Compound; Symmetry; Case; Theory; Remark; Result
4H-SiC; -; Hf-on-C substitution (Hf_C), 4H structure, Hf relaxed to an interstitial-like position next to the vacant hexagonal carbon site, defect charge +2, 1×10²⁰ defects per cm³, excluding scattering by free carriers; HSE06 (partly with r²SCAN force constants) + T-matrix and Boltzmann transport; "the same calculation in r2SCAN missed its lab check on dopants that give free carriers; the defect's scattering is probably a little low; from a small supercell, whose images affect the defect strongly"; "mean phonon-defect scattering rate (2 THz) 5.0 ns⁻¹; mean phonon-defect scattering rate (3 THz) 130 ns⁻¹; mean phonon-defect scattering rate (4 THz) 390 ns⁻¹; mean phonon-defect scattering rate (6 THz) 190 ns⁻¹; mean phonon-defect scattering rate (8 THz) 250 ns⁻¹; mean phonon-defect scattering rate (12 THz) 230 ns⁻¹"
zinc-blende InP; -; Na-on-In substitution (Na_In), charge state -2, free-carrier scattering neglected, defect concentration 1 × 10²⁰ cm⁻³; r²SCAN + T-matrix and Boltzmann transport; "this method missed its lab check on dopants that give free carriers; the defect's scattering is probably a little low"; "mean phonon-defect scattering rate (0.5 THz) 0.20 ns⁻¹; mean phonon-defect scattering rate (1 THz) 5.0 ns⁻¹; mean phonon-defect scattering rate (1.5 THz) 66 ns⁻¹; mean phonon-defect scattering rate (2 THz) 66 ns⁻¹; mean phonon-defect scattering rate (3 THz) 42 ns⁻¹"
monoclinic Ga2O3; -; vacancy on the O sublattice, O site (CN = 3, two octahedral Ga neighbors), charge state 0, defect density 1e20 cm^-3; r²SCAN + T-matrix and Boltzmann transport; "this method missed its lab check; the longest shear waves are probably too slow; a lower structure may have been missed; this charge state may not be the stable one"; mean phonon-defect scattering rate (1 THz) 9.2 ns⁻¹
C; Fd-3m; Au on C's site, neutral, 3 unpaired electrons, 1e20 defects/cm³; r²SCAN + T-matrix and Boltzmann transport; "this method missed its lab check; leaves out scattering by the defect's spin or reorientation"; "mean phonon-defect scattering rate (4 THz) 260 ns⁻¹; mean phonon-defect scattering rate (6 THz) 110 ns⁻¹; mean phonon-defect scattering rate (8 THz) 44 ns⁻¹; mean phonon-defect scattering rate (12 THz) 46 ns⁻¹; mean phonon-defect scattering rate (16 THz) 97 ns⁻¹; mean phonon-defect scattering rate (24 THz) 110 ns⁻¹"
hexagonal GaN; -; Mn-on-Ga substitution (Mn_Ga), neutral defect with 4 unpaired electrons, concentration 1 × 10²⁰ cm⁻³; PBEsol (partly with r²SCAN force constants) + T-matrix and Boltzmann transport; "the same calculation in r2SCAN missed its lab check; leaves out scattering by the defect's spin or reorientation; from a small supercell, whose images affect the defect strongly; sensitive to a small gap between the defect's levels"; "mean phonon-defect scattering rate (1 THz) 0.16 ns⁻¹; mean phonon-defect scattering rate (1.5 THz) 0.81 ns⁻¹; mean phonon-defect scattering rate (2 THz) 2.7 ns⁻¹; mean phonon-defect scattering rate (3 THz) 18 ns⁻¹; mean phonon-defect scattering rate (4 THz) 45 ns⁻¹; mean phonon-defect scattering rate (6 THz) 27 ns⁻¹"
ZnInGaO4; R3m; Y on Ga's site, ordered model, neutral, 1e20 defects/cm³; PBEsol (partly with r²SCAN force constants) + T-matrix and Boltzmann transport; "the same calculation in r2SCAN missed its lab check; the real, disordered material conducts heat much less well"; "mean phonon-defect scattering rate (0.5 THz) 0.0048 ns⁻¹; mean phonon-defect scattering rate (1 THz) 0.091 ns⁻¹; mean phonon-defect scattering rate (1.5 THz) 0.63 ns⁻¹; mean phonon-defect scattering rate (2 THz) 5.6 ns⁻¹; mean phonon-defect scattering rate (3 THz) 37 ns⁻¹; mean phonon-defect scattering rate (4 THz) 43 ns⁻¹"
diamond cubic Si; -; interstitial Cr atom (Cr_i), defect density 1e20 cm-3, +1 charge state, 5 unpaired spins, electron-phonon scattering not included; HSE06 (partly with r²SCAN force constants) + T-matrix and Boltzmann transport; "the same calculation in r2SCAN missed its lab check on dopants that give free carriers; leaves out scattering by the defect's spin or reorientation"; "mean phonon-defect scattering rate (1 THz) 0.11 ns⁻¹; mean phonon-defect scattering rate (1.5 THz) 0.72 ns⁻¹; mean phonon-defect scattering rate (2 THz) 3.5 ns⁻¹; mean phonon-defect scattering rate (3 THz) 100 ns⁻¹; mean phonon-defect scattering rate (4 THz) 110 ns⁻¹; mean phonon-defect scattering rate (6 THz) 120 ns⁻¹"
zinc-blende GeSi; F-43m; Sn on Ge's site, ordered model, neutral, 1e20 defects/cm³; PBEsol (partly with r²SCAN force constants) + T-matrix and Boltzmann transport; "the same calculation in r2SCAN missed its lab check; the real, disordered material conducts heat much less well"; "mean phonon-defect scattering rate (0.5 THz) 0.0061 ns⁻¹; mean phonon-defect scattering rate (1 THz) 0.13 ns⁻¹; mean phonon-defect scattering rate (1.5 THz) 1.3 ns⁻¹; mean phonon-defect scattering rate (2 THz) 25 ns⁻¹; mean phonon-defect scattering rate (3 THz) 36 ns⁻¹; mean phonon-defect scattering rate (4 THz) 30 ns⁻¹"
bixbyite In2O3; Ia-3; Pd on In's site, S6-symmetric In site, charge +1, no free-carrier scattering, 1e20 defects/cm³; PBEsol (partly with r²SCAN force constants) + T-matrix and Boltzmann transport; "the same calculation in r2SCAN missed its lab check on dopants that give free carriers; the defect's scattering is probably a little low"; "mean phonon-defect scattering rate (0.5 THz) 0.022 ns⁻¹; mean phonon-defect scattering rate (1 THz) 0.30 ns⁻¹; mean phonon-defect scattering rate (1.5 THz) 1.2 ns⁻¹; mean phonon-defect scattering rate (2 THz) 3.6 ns⁻¹; mean phonon-defect scattering rate (3 THz) 25 ns⁻¹; mean phonon-defect scattering rate (4 THz) 39 ns⁻¹"